First-principles data

Task: estimate the LAK result for SnGe [P63/mmc] (remark: doubtful: it includes the strain energy of another functional's geometry).
Answer: energy relative to the F222 phase -8.190 meV atom⁻¹